Computed values

[MACE-MPA-0 (machine-learned potential)] LaNNi₂Sb [Cmcm]: bulk elastic modulus = 94 GPa
[DFT (PBEsol)] D023 Al₃Zr, (100) facet, 10.0-Å-thick slab: γ_surf = 1.86 J m⁻²
[hybrid DFT (HSE06)] hexagonal B₂Ta, (10-11) facet, 8.3-Å-thick slab: theoretical VBM–CBM gap = 0.00 eV [measured: bulk B2Ta (P6/mmm): band gap = 0 eV (metallic, no gap)]
[TM] At₂FLa [R3m], sheet, 1-layer: theoretical VBM–CBM gap = 2.25 eV